Simulation summary

| Crystal | Space group | System | Method | Remark | Result |
|---|---|---|---|---|---|
| AlCu2Ti | P63/mmc | point defect Mn_Cu, substitution level 1/16 | DFT-HSE06 | doubtful: the average over energy may be far from the value at the Fermi level itself, and can even change the other way | density of electronic states g(E) within roughly 0.4 eV on either side of the Fermi level 0.333 states/eV per atom |
| CuCaO2 | Cmcm | point defect V_Cu[0], periodic cell with 32 atoms | HISS | - | density of electronic states g(E) within roughly 0.4 eV on either side of the Fermi level 0.094 states/eV per atom |
| IrMn3TiHf3 | Pmmm | - | HISS | doubtful: the cells may be in different spin or electronic states, so their differences needn't come from the stated change | density of electronic states g(E) within roughly 0.4 eV on either side of the Fermi level 0.272 states/eV per atom; spin polarisation of the electronic states near the Fermi level -11.03 %; largest atomic spin magnetic moment 1.246 μ_B |
| Y4SiSeS2 | P2/m | neutral S vacancy (site 2 of 2), 32-atom cell | DFT-r2SCAN | - | density of electronic states g(E) within roughly 0.4 eV on either side of the Fermi level 0.337 states/eV per atom |
| Ti2Sn | I4/mmm | neutral Ti-on-Sn antisite, 27-atom cell | N12 | - | density of electronic states g(E) within roughly 0.4 eV on either side of the Fermi level 1.195 states/eV per atom |
| MnCr2V | I4/mmm | point defect Ni_Mn, substitution level 1/8 | r²SCAN+rVV10 | doubtful: the cells may be in different spin or electronic states, so their differences needn't come from the stated change | density of electronic states g(E) within roughly 0.4 eV on either side of the Fermi level 0.388 states/eV per atom; spin polarisation of the electronic states near the Fermi level 13.63 %; net spin magnetization integrated over the cell 0.724 μ_B; largest atomic spin magnetic moment 2.987 μ_B |
| HfPd6Al | P4/mmm | Ta substituting for Hf, 1 in 4 | DFT-r2SCAN | - | density of electronic states g(E) within roughly 0.4 eV on either side of the Fermi level 0.367 states/eV per atom |
| Al3FeSi2 | I4cm | point defect Mn_Fe, substitution level 1/4 | DFT (LDA) | - | density of electronic states g(E) within roughly 0.4 eV on either side of the Fermi level 0.262 states/eV per atom |
| PbPdO2 | Imma | neutral Pd vacancy, 32-atom cell | DFT (LDA) | - | density of electronic states g(E) within roughly 0.4 eV on either side of the Fermi level 0.351 states/eV per atom |
| Ca2Pd9Sb4 | P-3m1 | neutral Pd interstitial, 45-atom cell | DFT-HSE06 | - | density of electronic states g(E) within roughly 0.4 eV on either side of the Fermi level 0.367 states/eV per atom |
| Al3RhMg3Si2 | P31m | point defect Si_Mg[0], periodic cell with 54 atoms | DFT-r2SCAN | - | density of electronic states g(E) within roughly 0.4 eV on either side of the Fermi level 0.318 states/eV per atom |
| SrMg2ScAu4 | R-3m | neutral Mg-on-Sc antisite, 32-atom cell | DFT-HSE06 | - | density of electronic states g(E) within roughly 0.4 eV on either side of the Fermi level 0.396 states/eV per atom |
| Cu3Au5 | P4/mmm | point defect Ag_Cu (site 1 of 2), 16.7% Ag-doped | DFT-r2SCAN | - | density of electronic states g(E) within roughly 0.4 eV on either side of the Fermi level 0.277 states/eV per atom |
| Ga3PdSc4 | P4/mmm | point defect V_Sc[0] (14-fold site), periodic cell with 32 atoms | DFT-r2SCAN | - | density of electronic states g(E) within roughly 0.4 eV on either side of the Fermi level 0.525 states/eV per atom |
| RuNiGaAl | Pmmm | neutral Ga vacancy, 32-atom cell | DFT-r2SCAN | - | density of electronic states g(E) within roughly 0.4 eV on either side of the Fermi level 0.247 states/eV per atom |
| NiPtGe | P4/nmm | point defect Ni_Ge[0], periodic cell with 24 atoms | DFT-r2SCAN | - | density of electronic states g(E) within roughly 0.4 eV on either side of the Fermi level 0.411 states/eV per atom; spin polarisation of the electronic states near the Fermi level -34.75 %; net spin magnetization integrated over the cell 2.083 μ_B; largest atomic spin magnetic moment 0.982 μ_B |